DFT-PBEsol gives In2ScY5N2 in I4/mmm, No. 139 a mean atomic volume of 20.8 Å³/atom. DFT-r2SCAN gives Sn4MnTe5 in I4, No. 79 a mean atomic volume of 31.1 Å³/atom. r2SCAN+SOC predicts that Mo2Ti3 in R-3m, No. 166 has a mean atomic volume of 16.2 Å³/atom. DFT-HSE06 gives CrWMo7 in Fmm2, No. 42 a mean atomic volume of 15.0 Å³/atom. DFT-PBEsol gives MnCu3Fe2Ge6 in C2/m a mean atomic volume of 14.4 Å³/atom. BEEF-vdW predicts that Co2Pt5Fe3 in P2/m, No. 10 has a mean atomic volume of 14.0 Å³/atom. r2SCAN+D3(BJ)-ATM predicts that CaLi2Ge in Fm-3m, No. 225 has a mean atomic volume of 17.5 Å³/atom. DFT-r2SCAN predicts that In6Co4Ca in I-42m, No. 121 has a mean atomic volume of 19.9 Å³/atom. AM05 gives Bi2CaO6 in P-31m, No. 162 a mean atomic volume of 15.0 Å³/atom. DFT-PBEsol gives V5Nb in P-3m1, No. 164 a mean atomic volume of 13.7 Å³/atom. PET-MAD-S 1.6 (machine-learned potential) gives MgLaZnIn in F-43m a mean atomic volume of 24.1 Å³/atom. r2SCAN+D3(BJ) predicts that Sb3Se4 in C2/m (remark: doubtful: the cell's symmetry or starting geometry may have kept it from a lower structure) has a mean atomic volume of 26.8 Å³/atom.